Computed values

- AsLaP4 [P21/m, #11]: r²SCAN average self-force constant of La 112 N/m, average self-force constant of As 138 N/m, average self-force constant of P 191 N/m
- Cu2ScGaO4 [P-3m1]: r²SCAN average self-force constant of Cu 168 N/m, average self-force constant of Sc 290 N/m, average self-force constant of Ga 222 N/m, average self-force constant of O 230 N/m
- CuAlSeS [I212121]: r²SCAN average self-force constant of Cu 61 N/m, average self-force constant of Al 184 N/m, average self-force constant of Se 160 N/m, average self-force constant of S 165 N/m
- N4SrZnZr2 [Cmcm, #63]: r²SCAN average self-force constant of Sr 122 N/m, average self-force constant of Zn 231 N/m, average self-force constant of Zr 243 N/m, average self-force constant of N 196 N/m